First-principles data

Crystal  Space group  System  Method  Result
tetragonal Ba2OTe  P4/nmm  sheared by +1.5% between the [001] and [100] axes  GGA-PBEsol  lowest optical-branch frequency at the BZ center (negative for an imaginary mode) 34.53 cm⁻¹; one-third of the trace of the high-frequency dielectric tensor 5.525; static refractive index n(0) averaged over directions 2.351
tetragonal LaAu2Ge2  I4/mmm  -  GGA-PBEsol  lowest optical-branch frequency at the BZ center (negative for an imaginary mode) 19.77 cm⁻¹
orthorhombic Sc6AlN7  Immm  -  GGA-PBEsol  lowest optical-branch frequency at the BZ center (negative for an imaginary mode) 84.87 cm⁻¹
TaNbMoP3  R3  -  PET-OMAD-S (machine-learned potential)  lowest optical-branch frequency at the BZ center (negative for an imaginary mode) 162.7 cm⁻¹
SrZn2SnGe  I4mm  -  GGA-PBEsol  lowest optical-branch frequency at the BZ center (negative for an imaginary mode) -54.04 cm⁻¹
tetragonal Al2PAs  P-4m2  external pressure of 1 GPa  GGA-PBEsol  lowest optical-branch frequency at the BZ center (negative for an imaginary mode) 110.6 cm⁻¹; Tr(κ_L)/3 at 300 K 50.98 W/mK; κ_L (⊥ c, 300 K) 53.68 W/mK; κ_L,c(300 K) 45.58 W/mK; isotopically pure lattice thermal conductivity κ_pure at 300 K, averaged over x, y and z 50.98 W/mK
monoclinic SnSi3  Cm  under biaxial strain of +3% in the (001) plane, other dimensions fixed  GFN1-xTB (tight binding)  lowest optical-branch frequency at the BZ center (negative for an imaginary mode) 50.31 cm⁻¹
tetragonal Ba3PtO4  I4/mmm  +0.5% biaxial strain parallel to (001)  HSE  lowest optical-branch frequency at the BZ center (negative for an imaginary mode) 22.14 cm⁻¹